Simulation summary

formula  space group  case  method  result
C4 Ti2 V1 W1  R3m, rhombohedral  (112̄0) surface, film thickness 6.0 Å  r2SCAN+SOC  E_vac − EF 4.05 eV
Br2 H1 Tl1  I4/mcm, tetragonal  (1 0 0) surface, film thickness 11.0 Å  HSE06  calculated direct band gap 3.621 eV